Simulation summary

* the gas-phase protolysis Ir(EtCp)(chd) + N2H4 → Ir(NH2NH)(chd) + EtCpH, EtCpH: 1-ethylcyclopentadiene, chd: 1,3-cyclohexadiene: ωB97X-D3(BJ) Ir-C distance (reacting bond in the first reactant) 2.19 Å, Ir-C Mayer bond order (reacting bond in the first reactant) 2.12, Hirshfeld charge on the Ir in the first reactant 0.15 e, H-N distance (reacting bond in the second reactant) 1.02 Å, H-N Mayer bond order (reacting bond in the second reactant) 0.99
* intermediate species in the vapor-phase ligand exchange of Ir(CH2CHCH2)(CO)3 with AlH3 producing IrH(CO)3 and AlH2(CH2CHCH2), singlet, not on the pathway, new bonds present alongside those to be cleaved: ωB97X-D3(BJ) Ir-C distance (bond that the reaction breaks) 2.18 Å, Ir-C Mayer bond order (bond that the reaction breaks) 1.16, Al-H distance (bond that the reaction breaks) 1.90 Å, Al-H Mayer bond order (bond that the reaction breaks) 0.22, Ir-H distance (bond that the reaction forms) 1.65 Å, Ir-H Mayer bond order (bond that the reaction forms) 0.60
* gaseous IrMe⁺, quartet, cation of: methyliridium: ωB97X-D3(BJ) Ir-C distance 1.993 Å
* intermediate of the gas-phase ligand exchange Ir(C2H4)2Cp + AlH3 → IrH(C2H4)2 + AlH2Cp, singlet, with both the reactant and the product bonds: ωB97X-D3(BJ) Ir-C distance (bond that the reaction breaks) 2.27 Å, Ir-C Mayer bond order (bond that the reaction breaks) 0.99, Al-H distance (bond that the reaction breaks) 1.85 Å, Al-H Mayer bond order (bond that the reaction breaks) 0.39, Ir-H distance (bond that the reaction forms) 1.68 Å, Ir-H Mayer bond order (bond that the reaction forms) 0.54
* transition state of the gas-phase protolysis Ir(EtCp)(cod) + HCOOH → Ir(HCOO)(cod) + EtCpH, singlet path; EtCpH: 1-ethylcyclopentadiene, cod: 1,5-cyclooctadiene: ωB97X-D3(BJ) Ir-C distance (breaking bond) 2.25 Å, Ir-C Mayer bond order (breaking bond) 0.88, H-O distance (breaking bond) 1.23 Å, H-O Mayer bond order (breaking bond) 0.44, Ir-O distance (forming bond) 2.14 Å, Ir-O Mayer bond order (forming bond) 0.36
* gas-phase ligand-exchange TS for Ir(CH2CHCH2)(CO)3 + Al(CH3)3 → Ir(CH3)(CO)3 + Al(CH2CHCH2)(CH3)2, reaction path with 2S+1 = 1: ωB97X-D3(BJ) Ir-C distance (breaking bond) 2.23 Å, Ir-C Mayer bond order (breaking bond) 0.70, Al-C distance (breaking bond) 2.20 Å, Al-C Mayer bond order (breaking bond) 0.54, Ir-C distance (forming bond) 2.25 Å, Ir-C Mayer bond order (forming bond) 0.54
* intermediate of the gas-phase ligand exchange IrCp(CO)2 + AlH3 → IrH(CO)2 + AlH2Cp, singlet, with both the reactant and the product bonds: ωB97X-D3(BJ) Ir-C distance (bond that the reaction breaks) 2.30 Å, Ir-C Mayer bond order (bond that the reaction breaks) 0.76, Al-H distance (bond that the reaction breaks) 1.84 Å, Al-H Mayer bond order (bond that the reaction breaks) 0.34, Ir-H distance (bond that the reaction forms) 1.67 Å, Ir-H Mayer bond order (bond that the reaction forms) 0.57
* the gas-phase ligand exchange Ir(CH2CHCH2)(CO)3 + AlCl3 → IrCl(CO)3 + Al(CH2CHCH2)Cl2: ωB97X-D3(BJ) Ir-C distance (reacting bond in the first reactant) 2.13 Å, Ir-C Mayer bond order (reacting bond in the first reactant) 1.79, Hirshfeld charge on the Ir in the first reactant 0.07 e, Al-Cl distance (reacting bond in the second reactant) 2.07 Å, Al-Cl Mayer bond order (reacting bond in the second reactant) 1.27, Hirshfeld charge on the Al in the second reactant 0.54 e